Simulation summary

| Crystal | Space group | Method | Remark | Result |
|---|---|---|---|---|
| Ta2CoAl3 | #166 | LDA | - | density of states N(E) averaged over approximately EF ± 0.2 eV 0.771 states/eV per atom |
| MgZrRuCu | #99 | r²SCAN | doubtful | density of states N(E) averaged over approximately EF ± 0.2 eV 0.630 states/eV per atom; mean Fermi velocity ⟨vF⟩ 3.488 10⁵ m/s |